Calculated properties

When a two-dimensional (2D) nanosheet of rhombohedral VP2S6 (#146) (1L) is calculated with PBEsol+DMFT, the maximum PM-phase persistent d-shell moment is 1.232 μ_B, the max. d-shell μ_inst is 1.928 μ_B and the QP mass enhancement is 2.232. We ran PBEsol+DMFT on orthorhombic Hf3TiMn3Ir (#47) and found that its maximum PM-phase persistent d-shell moment is 0.532 μ_B, its max. d-shell μ_inst is 1.944 μ_B and its QP mass enhancement is 1.452. When a neutral Sr vacancy in SrNiO3 (Pm-3m) (40-atom cell) is calculated with PBEsol+DMFT, the maximum PM-phase persistent d-shell moment is 0.109 μ_B and the max. d-shell μ_inst is 1.263 μ_B. We ran PBEsol+DMFT on a Mo_{Ge} center in trigonal Ge2As2Te5 (#164) (1-in-8 replacement) and found that its maximum PM-phase persistent d-shell moment is 2.689 μ_B and its max. d-shell μ_inst is 2.985 μ_B. When monoclinic WMo3P6As2 (#8) is calculated with PBEsol+DMFT, the maximum PM-phase persistent d-shell moment is 0.066 μ_B, the max. d-shell μ_inst is 1.709 μ_B and the QP mass enhancement is 1.061. When a Zn_{Ni} center in tetragonal NiAl2O4 (#141) (1-in-4 replacement) is calculated with PBEsol+DMFT, the maximum PM-phase persistent d-shell moment is 1.935 μ_B and the max. d-shell μ_inst is 1.955 μ_B. When a neutral Nb-on-Co antisite in Sr2CoNbO6 (Fm-3m) (40-atom cell) is calculated with PBEsol+DMFT, the maximum PM-phase persistent d-shell moment is 3.729 μ_B and the max. d-shell μ_inst is 3.766 μ_B. We ran PBEsol+DMFT on the (010) facet of monoclinic La2Mn2CGe2 (#12) (slab thickness = 8.2 Å) and found that its maximum PM-phase persistent d-shell moment is 2.731 μ_B and its max. d-shell μ_inst is 3.078 μ_B. When cubic Fe13Ge3 (#221) is calculated with PBEsol+DMFT, the maximum PM-phase persistent d-shell moment is 2.424 μ_B and the max. d-shell μ_inst is 2.655 μ_B. When the (110) facet of tetragonal CrNi5 (#123) (slab thickness = 3.5 Å) is calculated with PBEsol+DMFT, the maximum PM-phase persistent d-shell moment is 1.233 μ_B, the max. d-shell μ_inst is 2.474 μ_B and the QP mass enhancement is 3.073. We ran PBEsol+DMFT on tetragonal Zr4NiP (#124) and found that its maximum PM-phase persistent d-shell moment is 0.054 μ_B and its max. d-shell μ_inst is 1.055 μ_B. We ran PBEsol+DMFT on a V_{In}[0] center in hexagonal Ni6In2BiSb (#187) (supercell of 30 atoms) and found that its maximum PM-phase persistent d-shell moment is 0.147 μ_B and its max. d-shell μ_inst is 0.993 μ_B. We ran PBEsol+DMFT on a Zn_{Au} center in tetragonal Sc3CoAu2 (#123) (25% Zn doping) and found that its maximum PM-phase persistent d-shell moment is 0.400 μ_B and its max. d-shell μ_inst is 1.465 μ_B. When Mn substituting for Hg in beta-HgS (F-43m) (1 in 16) is calculated with PBEsol+DMFT, the maximum PM-phase persistent d-shell moment is 4.756 μ_B and the max. d-shell μ_inst is 4.782 μ_B. When tetragonal TiRhCoIn (#119) is calculated with PBEsol+DMFT, the maximum PM-phase persistent d-shell moment is 0.663 μ_B and the max. d-shell μ_inst is 1.562 μ_B. When tetragonal W4Mn (#87) is calculated with PBEsol+DMFT, the maximum PM-phase persistent d-shell moment is 1.324 μ_B, the max. d-shell μ_inst is 2.338 μ_B and the QP mass enhancement is 1.928.